Computed values

[DFT (LDA)] Cs2AgIrCl6 [Fm-3m] (remark: doubtful: it includes the strain energy of another functional's geometry): formation energy = -1.40 eV per atom